Calculated properties

We ran HSE06 on r2SCAN geometries on an In atom (bonded to 5 O; 2.67 Å from the defect) at interstitial H (charge +1; as a hydroxyl; nearest metals Zn at 2.2 Å, In at 2.6 Å, In at 2.7 Å, In at 2.8 Å and In at 2.9 Å) in amorphous mixed oxide of indium, gallium and zinc in the atomic proportions 10:1:1 (remark: such values missed their lab check, which had only other elements; a learned potential made the glass) and found that its quadrupole coupling C_Q of ¹¹⁵In is -146 MHz.

We ran HSE06 ΔSCF on r2SCAN+rVV10 geometries on a Hf atom (in C4H14HfN3; bonded to 3 N, and to 2 N of the surface) of the adsorbed product of the step N-Hf(NMe2)3* + NH3 → N-Hf(NH2)(NMe2)2* + HNMe2 (earlier: Hf(NMe2)4 binds at N-H and loses NMe2 as HNMe2) on (0001) surface of β-Si3N4 with NH2 and NH coverages of 6.0 and 6.0 nm⁻² (adsorbed at an areal density of 0.67/nm²) (remark: not checked against measurements; the product may have lower forms; less sure for a transition metal in a compound) and found that its core-level Hf 4f7/2 binding-energy shift (relative to Hf bonded to 4 N in gaseous Hf(NMe2)4) is -1.14 eV.

When Zr–N bond scission by HF(aq) in the ZrF3-NHZr(OH)3 cluster model of an oxidized Zr nitride surface (3 added explicit waters, c(etchant) = 1 mol/L, via initial addition of the new group to the metal) is calculated with PBE0-D3(BJ)/SMD//B3LYP-D4 (remark: this method missed its lab check; includes the metal's uptake of water; the metal may hold too few waters; forms with a further bridge, which can be much lower, were left out), the Gibbs energy of the reactant complex relative to the separated reactants (25 °C) is -133.4 kJ/mol, the Gibbs energy of the first transition state relative to the separated reactants (Zr-F forms, 25 °C) is -100.8 kJ/mol, the Gibbs energy of the intermediate relative to the separated reactants (with the bond whole and a new group other than water on the metal, 25 °C) is -180.7 kJ/mol, the Gibbs energy of the second transition state relative to the separated reactants (Zr-N breaks, 25 °C) is -125.3 kJ/mol and the Gibbs energy of the product complex relative to the separated reactants (25 °C) is -219.9 kJ/mol.

We ran scalar-relativistic Hartree-Fock on an isolated pair of neutral Be and Si atoms (lowest electronic state found, head-on collision, by centre-of-mass energy) (remark: not checked against measurements) and found that its distance of closest approach (at 1000 eV) is 0.2408 Å and its distance of closest approach (at 3000 eV) is 0.1274 Å.

We ran ωB97M(2) with measured sublimation enthalpies and rev-vdW-DF2's formation energy of the solid on the deposition reaction MoO2Cl2 + 2 SiCl4 + 7 H2 → MoSi2 + 10 HCl + 2 H2O (solid MoSi2, all other species gaseous) (remark: the same calculation in ωB97M-V missed its lab check) and found that its reaction enthalpy at 298 K is 4.27 eV.

We ran r2SCAN+rVV10 on the reaction [C2H5O]* + Ru(dmbd)(CO)3 → [C2H5O]Ru(dmbd)(CO)2* + CO (Ru(dmbd)(CO)3 = tricarbonyl(2,3-dimethylbutadiene)ruthenium) at a full inhibitor layer of ethanol (bound by EtOH → C2H5O* + ½ H2; 6.7 per nm²), less one molecule per cell, on bare TiN(100) (1.78 nm² cell) (remark: an unconfirmed saddle) and found that its Bader charge of the reacting O atom at the transition state is -1.13 e, its Bader charge of the reacting Ru atom at the transition state is 0.74 e and its Bader charge of the reacting C atom at the transition state is 1.08 e.

We ran r2SCAN-D4//ωB97X-D3(BJ) on the gas-phase dissociative electron attachment e⁻ + SiEtF2 → SiF2⁻ + C2H5 (remark: not checked against measurements) and found that its thermochemical threshold energy at 0 K is 1.24 eV.

When the gas-phase reaction Al(N(CH3)2)2Cl → AlH(N(CH3)2)Cl + CH3NCH2 is calculated with RPBE//PBE0-D3(BJ) (remark: not checked against measurements), the reaction enthalpy at 298 K is 120.4 kJ/mol.

We ran RPBE//rev-vdW-DF2 on CH3N(CH3)CHCHN(CH3)CH3(ads) → CH3N(CH3)CHCN(CH3)CH3(ads) + H(ads) on the Co(0001) surface (remark: not checked against measurements) and found that its reaction energy (each species adsorbed separately) is -0.27 eV.

We ran transition-state theory on HSE06-D3(BJ)//r2SCAN+rVV10 on the reaction [I]* + HfCp(NMe2)3 → NMe2* + [I]Hf(C5H5)(NMe2)2 (HfCp(NMe2)3 = (cyclopentadienyl)tris(dimethylamido)hafnium) at a full inhibitor layer of iodoethane (bound by EtI → C2H5* + I*; 1.7 per nm²) on amorphous HfO2 surface with an OH density of 6.7 nm⁻² (1.19 nm² supercell, gas pressure 10 Pa) (remark: not checked against measurements; from a constrained structure, not a true saddle; one patch of a glass that a learned potential made; with estimated vibrations) and found that its log10 of the rate constant of the reaction from the adsorbed state in s⁻¹ (250 °C) is -3.9.

We ran ωB97M-V//ωB97X-D3(BJ) on gaseous RhS2 (name: rhodium disulfide) (remark: not checked against measurements; a ground state's spin is unsure; a species has a lower, rearranged form) and found that its vertical electron affinity is 2.73 eV.

We ran ωB97M-V//ωB97X-D3(BJ) on the gas-phase dissociation RuH(CO)2⁺ → RuH(CO) + CO⁺ (remark: not checked against measurements) and found that its dissociation energy at 0 K is 8.41 eV.